| compound | system | method | remark | result |
|---|---|---|---|---|
| amorphous In-Ga-O with In:Ga = 1:2 | O atom (bonded to 1 In and 2 Ga; 2.81 Å from the defect) at interstitial H (charge -1; as a hydroxyl; nearest metals In at 2.5 Å, In at 2.5 Å, Ga at 2.5 Å, Ga at 2.6 Å and In at 2.6 Å) | HSE06 on r²SCAN geometries | such values missed their lab check; a learned potential made the glass; metals trap two of the electrons, and in HSE06 such forms are almost never as stable as charge +1 | ¹⁷O QCC (C_Q) 4.80 MHz |
| amorphous In-Ga-O with In:Ga = 1:1 | O atom (bonded to 2 In and 2 Ga; 3.89 Å from the defect) at interstitial H (charge -1; as a hydroxyl; nearest metals Ga at 2.3 Å, Ga at 2.6 Å, In at 2.6 Å, Ga at 2.6 Å and In at 2.7 Å) | LAK on r²SCAN geometries | such values missed their lab check; a learned potential made the glass; metals trap two of the electrons, and in HSE06 such forms are almost never as stable as charge +1; includes a lasting rearrangement of the glass | ¹⁷O QCC (C_Q) -1.95 MHz |
| amorphous InGaZnO4 (cooled at 270 K/ps) | O atom (bonded to 1 In, 1 Ga and 2 Zn; 2.81 Å from the defect) at two interstitial H from a split H2 (charge 0; as one H on metal and a hydroxyl; the metals nearest to either H are Zn at 1.7 Å, In at 2.1 Å, Zn at 2.5 Å, Zn at 2.5 Å and In at 2.7 Å) | HSE06 on r²SCAN geometries | such values missed their lab check; a learned potential made the glass | ¹⁷O QCC (C_Q) 5.82 MHz |
| amorphous Ga-Zn oxide (Ga:Zn = 5:1) | O atom (bonded to 3 Ga at 1.81 to 1.92 Å), defect-free, quenched sample 7 | r²SCAN with semicore states | such values missed their lab check; a learned potential made the glass | ¹⁷O QCC (C_Q) 4.83 MHz |
| amorphous Ga-Zn-O with Ga:Zn = 2:1 | O atom (bonded to 2 Ga and 1 Zn; 2.60 Å from the defect) at interstitial H (charge -1; as H on metal; nearest metals Ga at 1.6 Å, Zn at 2.1 Å, Zn at 2.8 Å, Ga at 2.9 Å and Zn at 3.5 Å) | HSE06 on r²SCAN geometries | such values missed their lab check; a learned potential made the glass; usually not the lowest form at this charge; includes a lasting rearrangement of the glass | ¹⁷O QCC (C_Q) 4.63 MHz |
| amorphous Ga-Zn oxide (Ga:Zn = 1:1) | O atom (bonded to 1 Ga and 2 Zn; 3.47 Å from the defect) at an O vacancy (charge 0; the missing O was bonded to 4 Zn; nearest metals Zn at 1.8 Å, Zn at 1.8 Å, Zn at 1.9 Å, Zn at 3.0 Å and Ga at 3.3 Å) | LAK on r²SCAN geometries | such values missed their lab check; a learned potential made the glass | ¹⁷O QCC (C_Q) 3.44 MHz |
| amorphous In-Zn-O with In:Zn = 2:1 | O atom (bonded to 3 In and 1 Zn; 3.60 Å from the defect) at interstitial H (charge +1; as a hydroxyl; nearest metals Zn at 2.5 Å, In at 2.6 Å, In at 2.7 Å, In at 3.1 Å and Zn at 3.1 Å) | HSE06 on r²SCAN geometries | such values missed their lab check; a learned potential made the glass; includes a lasting rearrangement of the glass | ¹⁷O QCC (C_Q) 2.56 MHz |
| amorphous In-Ga-O with In:Ga = 1:5 | O atom (bonded to 2 In and 2 Ga; 3.79 Å from the defect) at an O vacancy with one H 3.0 Å away (charge -1; as H on metal; the missing O was bonded to 3 Ga; the metals nearest to the vacant site are Ga at 1.4 Å, Ga at 1.7 Å, Ga at 2.2 Å, Ga at 3.5 Å and Ga at 3.5 Å) | r2SCAN | such values missed their lab check; a learned potential made the glass; metals trap two of the electrons, and in HSE06 such forms are almost never as stable as charge +1; includes a lasting rearrangement of the glass | ¹⁷O QCC (C_Q) 2.95 MHz; quadrupole asymmetry parameter η 0.55 |
| amorphous multicomponent oxide with In, Ga and Zn cations in a mole ratio of 1:2:1 | O atom (bonded to 2 Ga and 2 Zn at 1.93 to 2.16 Å), quenched, defect-free, sample ID 5 | r²SCAN with semicore states | such values missed their lab check; a learned potential made the glass | ¹⁷O QCC (C_Q) -1.13 MHz |